Cu4In4Se5S3 [Imm2] by optPBE-vdW -> ΔH_mix relative to CuInS2 (P-4m2) and CuInSe2 (P-4m2) 5.806 meV per atom